Computed values

crystal & space group & case & method & remark & result \\
\hline
α-cristobalite SiO₂(101) with a surface F concentration of 4.9 × 10¹⁴ atoms/cm² & - & etch step (*O)3SiF + FNO(g) → (*O)2SiF2 + *ONO (FNO breaking the Si-O back bond), 1.63 nm² supercell & r²SCAN+rVV10 & - & E_HOMO − E_vac of the slab before reaction -9.39 eV; E_LUMO (slab, before reaction, vs. vacuum) -2.32 eV; change in outward dipole moment per cell from the initial surface to the adsorbed products 0.28 e Å \\
Ru(CO)₂ on O-precovered Ru(0001) (9.8 O/nm²) & - & 1.02 nm² surface supercell & rev-vdW-DF2 & this method missed its lab check on clean surfaces & E_form using solid Ru and CH₄, H₂O and H₂ gases as references 3.87 eV; adsorption energy difference from the bare surface (positive if weaker) 1.08 eV \\
Sc-doped polar orthorhombic ZrO₂ (Pca2₁) with Sc on 6.25% of cation sites and charge-compensating vacancies on 1.56% of O sites & - & film orientation (001), biaxial strain +2%, one Zr₃₀Sc₂O₆₃ SQS, switching path: uniform, via tetragonal & r²SCAN+rVV10 & not checked against measurements; the tetragonal structure is no minimum here, so the path may pass by others & ferroelectric switching energy barrier 31.3 meV per formula unit; energy difference between the reversed and initial states at fixed dopant positions 4.7 meV per formula unit; spontaneous polarisation along c, taken as half the switched charge 42.3 μC cm⁻² \\
Mo(110) with half a monolayer of O adsorbed at three-fold hollows in a (2×1) pattern & - & intact adsorbed hexafluoroacetylacetone (enol), surface coverage 0.89 nm⁻² & r²SCAN on r²SCAN+rVV10 geometries & at best metastable, as a reacted form is lower & work function after adsorption 5.06 eV \\
4-atom gold cluster on the (110) surface of tungsten & - & without surface reaction & DFT (PBEsol) & the same calculation in r2SCAN+rVV10 missed its lab check; a larger cell may hold a lower, longer shape & energy of the heaped or upright form less the flat-lying form 0.74 eV \\
low-density a-InGaZnO₄ (ρ = 5.53 g/cm³) & - & O atom (bonded to 2 In and 2 Zn; to 2 In and 1 Zn without the defect; 2.74 Å from the defect) at interstitial H (charge -1; as H on metal; nearest metals In at 1.8 Å, In at 2.1 Å, Zn at 2.9 Å, In at 3.4 Å and In at 3.5 Å) & DFT (r2SCAN) & such values missed their lab check; a learned potential made the glass; usually not the lowest form at this charge & C_Q (e²qQ/h) of ¹⁷O -3.72 MHz; asymmetry parameter η of the electric field gradient tensor 0.40 \\
a-InGaO (In:Ga = 2:1) & - & In atom (bonded to 5 O; 3.13 Å from the defect) at interstitial H (charge +1; as a hydroxyl; nearest metals Ga at 2.3 Å, Ga at 2.5 Å, In at 2.7 Å, In at 3.1 Å and In at 3.3 Å) & LAK on r²SCAN geometries & such values missed their lab check, which had only other elements; a learned potential made the glass; includes a lasting rearrangement of the glass & ¹¹⁵In quadrupole coupling C_Q (eQV_zz/h) 134 MHz \\
N on O's site in amorphous In-Ga oxide (In:Ga = 1:1) & - & at an O site originally bonded to Ga at 1.83 Å, In at 2.09 Å, In at 2.10 Å, Fermi level at the conduction band minimum, against ½N2 and ½O2 & DD-PBE0 & a learned potential made the glass; not checked against measurements, and a related check on crystals missed; one site in one model; includes a lasting rearrangement of the glass & E_form, charge state +1 7.04 eV \\
Be-doped rock-salt MgO (8 Be replacing Mg in 16 formula units) & - & zero-stress geometry in P1, lowest-energy atomic arrangement found, axes chosen so that apc ≤ bpc ≤ cpc & DFT (LDA) & the same calculation in PBEsol on the r2SCAN+rVV10 structure missed its lab check; the rock-salt cell is probably only metastable; the rock-salt cell is far from its ideal form & ε∞ along a 3.04; electronic dielectric constant ε∞ along b 3.01; c-axis electronic dielectric constant 3.03 \\
GaRhLi₂ & F-43m & - & DFT (r2SCAN) & not checked against measurements & specific Sharvin conductance, (001) plane 0.810 ×10¹⁵ S/m²; specific Sharvin conductance, (110) plane 0.766 ×10¹⁵ S/m²; specific Sharvin conductance, (111) plane 0.767 ×10¹⁵ S/m²; ballistic conductance per area, mean over all planes 0.785 ×10¹⁵ S/m² \\
a-In–Ga–Zn–O with cation ratio In:Ga:Zn = 4:2:3 & - & O atom (bonded to 3 In and 1 Zn at 1.95 to 2.25 Å), defect-free, melt-quenched sample 2 & r²SCAN with semicore states & such values missed their lab check; a learned potential made the glass & C_Q (e²qQ/h) of ¹⁷O 2.65 MHz \\
F loss from TeOF⁺ to give TeO⁺ in the gas phase & - & - & ωB97M-V//ωB97X-D3(BJ) & not checked against measurements & E_diss at 0 K 3.56 eV \\